crystal	symmetry	case	functional	remark	result
wurtzite GaN	P63mc	Be on Ga's site next to Ca on Ga's site, in its lowest form at each charge	HSE	not checked against measurements	V_rel (q = -1, EF = VBM) 3.5 Å3; Ω_rel for q = -1 with EF at the conduction-band minimum -2.6 Å3; change in formation energy per unit tensile biaxial strain in the (001) plane for charge state -1 with the Fermi level at the valence band maximum -66 meV/%; lowest slope of formation energy vs. tensile strain among defect orientations, uniaxial stress along [100], charge -1, Fermi level at the valence band maximum -32 meV/%; strain coefficient of the formation energy (tension positive) for uniaxial loading along [100] with free lateral relaxation, most positive over orientations, charge -1, Fermi level at EV -16 meV/%
2H-molybdenum diselenide	-	substitutional I impurity at the Se site (I_Se)	HSE	this method missed its lab check	maximum stable charge state 1 e
Ga-Zn-O in the amorphous phase (Ga:Zn at. ratio 2:1)	-	Ga atom (bonded to 4 O at 1.81 to 1.92 Å), quenched, defect-free, sample ID 8	LAK on r²SCAN geometries	such values missed their lab check; a learned potential made the glass	C_Q(⁷¹Ga) -23.4 MHz
(100) surface of Si0.5Ge0.5 in the 2×1 reconstruction with one H at each end of every dimer	-	etch step (*Si)SiH3 + *Ge-H → *Si-*Ge + SiH4(g) (SiH4 leaving, with a neighbour's H; once the site has reacted with 2 H2), before its 2.35 Å bond breaks, the reacting Si has bonded neighbors H at 1.48, 1.49, 1.49 Å and Si at 2.35 Å, simulation cell area 1.22 nm²	HSE06-D3(BJ)//r²SCAN+rVV10	r2SCAN+rVV10 missed its lab check on barriers; a lower path may exist; one random arrangement of the alloy	ΔE‡ 2.12 eV; maximum energy increase from any state to any later state along the reaction path, counting desorption 2.17 eV
reaction SiH4* + Cl* → SiH3* + HCl* on Rh(211) precovered with 5.6 Cl per nm²	-	supercell area of 1.07 nm²	harmonic transition-state theory on optB88-vdW//rev-vdW-DF2	the same calculation in rev-vdW-DF2 missed its lab check on clean surfaces' barriers; an adsorbed state may be short-lived; only an estimate, as no saddle converged	lg(k_rev/s⁻¹) at 300 °C, site-normalised, unit coverages -3.7
amorphous indium gallium zinc oxide with an atomic ratio of In:Ga:Zn = 2:1:3	-	O atom (neighbours Zn at 1.94 Å (which has 5 O), Zn at 2.01 Å (4 O), In at 2.21 Å (6 O), In at 2.21 Å (5 O); 3.73 Å from the defect) at an O vacancy (charge 0; the missing O was bonded to 1 Ga and 3 Zn; nearest metals Ga at 1.6 Å, Zn at 1.7 Å, Zn at 1.9 Å, Zn at 2.4 Å and Zn at 3.4 Å), 1 eV smearing, energy calibration from the experimental ZnO peak position	r²SCAN with half a core hole	not checked against measurements; a learned potential made the glass	σ_peak (O K-edge absorption, 1st of 3 peaks) 0.92 Mb; O K-edge XAS peak cross-section (peak 2 of 3) 1.23 Mb; peak absorption cross section σ_peak at the oxygen K edge (3rd peak out of 3) 0.45 Mb
SiH(NMe2)3 adsorbed on fluorinated bixbyite In2O3(111), with 3.4 bridging F per nm²	-	coverage 0.56 per nm², reacted: split into SiC6H18N3F (with F from the surface, unbound) and H (on O), 1 Si-H bond opened	RPBE-D3//r²SCAN+rVV10	not checked against measurements; electrons probably enter the slab's conduction band, so it's sensitive to the cell and method; other products may be lower	reactive adsorption energy from the gas (negative if exothermic) -2.24 eV
nickel disilicide	Fm-3m	random distribution of Cl on the Si sublattice, 9% of Si sites, equivalent to 5.8 per 100 total lattice sites, no thermal vibrations, isotropic average	PBEsol + Kubo-Greenwood	many defects may have changed form on relaxing	residual resistivity ρ0 119 μΩ-cm; ratio of residual resistivity ρ0 to defect content 21 μΩ cm per % of sites